Compound & Symmetry & System & Functional & Remark & Result \\
\hline
a 2-atom Bi cluster on Co(0001) & - & lowest form found, unreacted with the surface & r²SCAN+rVV10 & this method missed its lab check & per-atom dissociation energy of the supported cluster into isolated adatoms 0.04 eV; detachment energy of one atom to an isolated adatom 0.08 eV \\
O-vacancy–2H complex near the interface of an orthorhombic Hf0.5Zr0.5O2(100) layer on amorphous Al2O3 & - & within non-crystalline Al2O3, 0.0 Å from interface no. 1 & HSE & one site in one model; the passivant doesn't stay bonded at the defect; its depth differs with its charge & net spin moment, q = +4 0.00 μB \\
gaseous MoCl2(CO) & - & name: carbonyldichloromolybdenum & G0W0@ωB97X-D3(BJ)//ωB97X-D3(BJ) & not checked against measurements; a ground state's spin is unsure & binding energy of occupied level 19 counted down from the HOMO, degenerate levels counted once 36.5 eV \\
elementary step CH3CH(CH2)CH3* + * → CH3C(CH2)CH3* + H* on NiAl(100) with Al termination & - & - & harmonic transition-state theory on r²SCAN+rVV10//rev-vdW-DF2 & the same calculation in rev-vdW-DF2 missed its lab check on barriers; the barrier may be too low, as DFT didn't follow the whole path & 200 °C forward rate constant, log10(k/s⁻¹) 5.7; 300 °C forward rate constant, log10(k/s⁻¹) 7.0; 400 °C forward rate constant, log10(k/s⁻¹) 7.9; log10 of the reverse rate constant in s⁻¹ at 300 °C, per site at unit coverages 3.8 \\
surface-hydroxylated m-HfO2(-111) (2.3 OH_t and 2.3 OH_br per nm²) & - & C atom (in C8H19HfO3; bonded to 3 H and C; one of 6 alike) of the adsorbed product of the step O-Hf(OtBu)3* + H2O → O-Hf(OH)(OtBu)2* + tBuOH (earlier: Hf(OtBu)4 binds at O-H and loses OtBu as tBuOH), adsorption density 0.76 nm⁻² & r²SCAN on r²SCAN+rVV10 geometries & the product may have lower forms & Bader charge on C in the ground state 0.01 e; Bader charge of C with the core hole (hole charge included) -1.07 e; gain in QTAIM electron population of the adsorbate due to the core hole (exaggerates the charge transfer) 0.12; range of initial-state C 1s core-level shifts among like atoms (max − min) 0.24 eV \\
reaction AlH(CH3)2* → AlH(CH3)* + CH3* on Al-terminated RuAl(100) precovered with 3.1 (Cp) per nm² & - & 1.61 nm² surface supercell & rev-vdW-DF2 & this method missed its lab check on clean surfaces' barriers; an adsorbed state may be short-lived; no saddle, and the path may rise further & forward barrier on the proposed reaction coordinate, measured from the adsorbed reactant 0.55 eV \\
4H-SiC & - & Ir_i, 4H polytype, charge +2, spin 1/2, about Cs symmetry, nucleus: Si with 4 C at 1.87 to 1.88 Å, 3.76 Å from the atom with the most spin & PBEsol on HSE06 geometries & this charge is never the stable one; sensitive to the k-mesh; the isotropic part lacks core polarization & A_iso(²⁹Si) -27.8 MHz; anisotropic part b of the silicon-29 hyperfine interaction (where A∥ = a + 2b) -1.93 MHz \\
a-InGaZnO4 terminated by OH at an areal density of 6.9 nm⁻² & - & band of the antisymmetric W-F stretch of F bonded to W (mixed with the W-O stretch of OH bonded to Ga and W; the lower in wavenumber of 2 such; one mode per cell) at the reacting site before the step O-WF5* + H2O → O-WF4(OH)* + HF (earlier: WF6 binds at O-H and loses F as HF), 1.2 nm² supercell & r²SCAN+rVV10 & one small patch, and a learned potential made the glass & bond length averaged over the stretching bonds 1.911 Å; Cartesian interatomic force constant along the bond 17.3 eV/Å² \\
hexagonal La2O3 & P-3m1 & Ge on La's site next to Ge on La's site, charge -1, spin 1/2, about C1 symmetry, nucleus: Ge with 3 O at 1.78 to 1.82 Å, part of the defect and with the most spin & DD-PBE0 on HSE06 geometries & this charge is never the stable one & ⁷³Ge NQCC (eQV_zz/h) 16.3 MHz; spin density integrated over the atom's Voronoi cell 0.501 electrons \\
amorphous In-Ga-Zn oxide (In:Ga:Zn = 1:3:6) & - & O atom (bonded to 2 Ga and 1 Zn at 1.85 to 1.99 Å), defect-free, quenched sample 7 & HSE06 on r²SCAN geometries & such values missed their lab check; a learned potential made the glass & ¹⁷O C_Q 6.14 MHz \\
gas-phase reaction between RuCl4 and SiF2 yielding the insertion product Ru(SiClF2)Cl3 & - & - & ωB97X-D3(BJ) & - & Ru···Cl separation in the product after cleavage of this bond 3.55 Å; Ru–Cl Mayer bond order in the product (broken bond) 0.05; newly formed Ru–Si bond distance in the product 2.25 Å; Ru-Si Mayer BO (bond formed, product) 1.07; newly formed Si–Cl bond distance in the product 2.02 Å; Si-Cl Mayer BO (bond formed, product) 1.21 \\
otherwise H-covered diamond(110) & - & reaction B(CH3)3(g) → B(CH3)2* + CH3* (dissociative adsorption) at two bonded surface atoms (bare C and bare C), 1.07 nm² cell & HSE06-D3(BJ)//r²SCAN+rVV10 & not checked against measurements & adsorption energy before reaction, E(adsorbed) − E(separated) -0.43 eV; reaction energy ΔE, separated reactants → product -0.90 eV \\